gas-phase ligand exchange between Ga(C₂H₅)₃ and In(CH₃)₃ to form Ga(C₂H₅)₂(CH₃) and In(C₂H₅)(CH₃)₂ | ωB97M-V//ωB97X-D3(BJ) (remark: not checked against measurements) | ΔH_r(T = 298 K) 1.0 kJ mol⁻¹ | Gibbs free energy of the products relative to the reactants at 100 °C and 1 bar -4.0 kJ mol⁻¹ | Gibbs free energy of the products relative to the reactants at 200 °C and 1 bar -5.4 kJ mol⁻¹ | Gibbs free energy of the products relative to the reactants at 300 °C and 1 bar -6.8 kJ mol⁻¹ | Gibbs free energy of the products relative to the reactants at 400 °C and 1 bar -8.2 kJ mol⁻¹
clean Al-adatom AlN(0001)-(2×2) surface, reaction HCl(g) → Cl* + H* (dissociative adsorption; Cl goes to the Al rest atom and H to the Al adatom) at an adatom and the nearest rest atom (bare Al and bare Al), surface supercell of 1.00 nm² | r2SCAN+rVV10 | r(Cl-Al), bond formed, in the product geometry 2.16 Å | r(H-Al), bond formed, in the product geometry 1.76 Å
amorphous In-Ga-Zn oxide (In:Ga:Zn = 1:2:1), O atom (bonded to 3 In and 1 Ga; 3.92 Å from the defect) at an O vacancy holding one H (charge -1; as H on metal; the missing O was bonded to 1 In, 1 Ga and 1 Zn; nearest metals In at 1.6 Å, Zn at 1.9 Å, Ga at 2.1 Å, Ga at 3.1 Å and Ga at 3.3 Å) | HSE06 on r2SCAN geometries (remark: such values missed their lab check; a learned potential made the glass; it may ionize in a larger cell; metals trap two of the electrons, and in HSE06 such forms are almost never as stable as charge +1; includes a lasting rearrangement of the glass; the sign means little, as η is near 1) | electric quadrupole coupling constant C_Q of the O-17 nucleus -2.96 MHz
gas-phase dissociative electron attachment e⁻ + SnH3(NEt2) → SnH2(NEt2) + H⁻ | CCSD(T)//ωB97X-D3(BJ) (remark: not checked against measurements) | thermodynamic threshold energy at 0 K 2.32 eV
single hydrogen atom at an oxygen vacancy site in amorphous In-Si-Zn oxide, cation ratio In:Si:Zn = 3:1:2, charge +1, H coordinated by 2 In (1.89 Å, 1.92 Å), nearest-neighbour O of H at 2.62 Å | r²SCAN (remark: a learned potential made the glass; this method's wavenumbers just missed their lab check) | highest harmonic vibrational frequency of H 1402 cm⁻¹ | Bader charge of H -0.44 e
tetragonal SrTiO3 in I4/mcm, Hg on Ti's site, charge -1, spin 1/2, about C1 symmetry, nucleus: O with 1 Ti at 1.76 Å, 1 Hg at 2.26 Å and 3 Sr at 2.48 to 2.88 Å, 2.26 Å from the atom with the most spin | HSE06 (remark: this charge is never the stable one; some of the distortion may be the host's own) | ¹⁷O principal hyperfine coupling constant (smallest in magnitude) 8.98 MHz | oxygen-17 hyperfine interaction tensor eigenvalue with the middle absolute value 9.14 MHz | ¹⁷O HFC principal value A_ii (greatest in magnitude) 10.4 MHz | core-polarization contribution to the ¹⁷O isotropic hyperfine coupling constant -0.56 MHz
clean Si₀.₂₅Ge₀.₇₅(001)(2×1), band of the bend of SiH bonded to two Ge and Si (the higher in wavenumber of 2 such; one mode per cell) at the reacting site after the step BH3(g) → BH2* + H* (at the two atoms of one dimer (bare Si and bare Si)), simulation cell of 2.5 nm² | r2SCAN+rVV10 (remark: the product may have lower forms) | ω_harm 613 cm⁻¹ | harmonic vibrational frequency upon H-to-D isotopic substitution 448 cm⁻¹
inward diffusion of H at the TiN(100) surface, most weakly bound H adatom at a coverage of 9.8 atoms/nm² (7 per cell), the rest remaining adsorbed, from its most stable surface site to its most stable subsurface site within 2.15 Å of the surface | RPBE on rescaled rev-vdW-DF2 geometries (remark: not checked against measurements; metastable, as a structure with two adatoms bonded lies lower; the saddle leads to a state with another adatom moved; not the effective barrier, as the route passes a lower minimum that would trap the atom) | energy of the saddle point relative to the starting site, without zero-point energy 1.56 eV
monoclinic hafnium oxide, Sn(Hf)–Sc(Hf) center, charge 0, spin 1/2, about C1 symmetry, nucleus: Sn with 7 O at 2.03 to 2.42 Å, part of the defect, 5.83 Å from the atom with the most spin | HSE06 | net spin within the atom's Voronoi cell 0.000 electrons
polar o-phase (Pca21) HfO₂(001) with IrAl(110) top and bottom contacts shorted together, 8 cation planes thick, CsCl-type IrAl strained to fit the film, abrupt single-domain model, polarization counted from cubic fluorite, polarized from bottom to top, with one O moved from the film's outermost layer into the electrode at the top interface, one per 79 Å², neutral cell | r2SCAN+rVV10 (remark: not checked against measurements) | electrons transferred from defect to bottom-electrode atoms (Bader) 0.04 | excess Bader electron count due to the defect, summed over the top electrode's own atoms -0.53 | QTAIM charge of the moved O -1.38 e | penetration of the moved O beyond the electrode's first metal layer 1.47 Å
clean RuAl(110), ordered monolayer of the carboxylic acid C8H8O2 (R-COOH → RCOO* + ½ H2, R = benzyl), 2-molecule cell, 3.99 molecules/nm² | BEEF-vdW on rev-vdW-DF2 geometries (remark: not checked against measurements; r2SCAN+rVV10's magnetism here may be an artefact) | monolayer formation energy per molecule from the uncoated substrate and the vapor (negative values favorable) -1.32 eV | bare-substrate work function 4.91 eV
wurtzite GaN in P63mc, Si on Ga's site next to a vacancy of Ga, net spin 1 μB at charge +1 and 2 μB at charge 0 | HSE06 (remark: the spin is unsure; may be a broken-symmetry spin state; the carrier's state changes on the way, so the curve is extrapolated; the carrier changes its orbital on the way; from an extrapolated curve; such barriers missed their lab check, and real ones can be far lower) | classical barrier to electron trapping by the defect in charge state +1, from configuration-coordinate curves 1.84 eV
(101)-oriented alpha-cristobalite SiO₂ with a silanol number of 4.9 OH/nm2 (all single silanols), reaction O-Mg(C5H5)* + H2O2 → O-Mg(OOH)* + CpH (co-reactant's ligand exchange; following O-H* + MgCp2 → O-Mg(C5H5)* + CpH; the grafted Mg is bonded to one O and one OH of the surface), simulation cell of area 1.63 nm² | r2SCAN+rVV10 | ΔE_ZPE for the forward barrier from the adsorbed state -0.14 eV | zero-point energy correction to the transition-state energy relative to the separated reactants -0.08 eV | ZPE contribution to the adsorption energy of the intact reactant 0.06 eV | zero-point vibrational energy (ZPVE) correction to the energy of reaction, from separated reactants to separated products 0.01 eV
a shorted capacitor of polar (Pca21) Hf0.5Zr0.5O2 (001) between Ta-ended TaN(111) electrodes, 8 cation planes thick, ordered alloy, rock-salt TaN strained to fit the film, abrupt single-domain model, polarization counted from cubic fluorite, with 1/2 O removed for each outermost cation at its top interface, polarized toward the top interface, planes counted from the interface that the polarization points away from | r2SCAN+rVV10 (remark: not checked against measurements; an electrode reconstructed) | local density of states at the Fermi energy in cation plane 7 0.040 per eV per cation | local density of states at the Fermi energy in cation plane 8 0.24 per eV per cation
hydroxylated α-Al2O3(0001), with 15.3 bridging OH per nm², C atom (in a molecule with no bond to the surface; bonded to 3 H and Si; one of 2 alike) of intact adsorbed SiMe2(NMe2)2, coverage 0.73 per nm² | HSE06 ΔSCF on r2SCAN+rVV10 geometries (remark: its lab check passed, but had no case like this) | C 1s BE (vs. E_vac of the adsorbate-free surface, one-point calibration to experiment) 288.96 eV
PH₃/Ni(100), clean surface, not dissociated, surface concentration 1.04E14 cm-2 | rev-vdW-DF2 (remark: the same calculation in r2SCAN+rVV10 missed its lab check; at best metastable, as a reacted form is lower in r2SCAN+rVV10) | adsorption energy, negative when adsorption is favourable -1.47 eV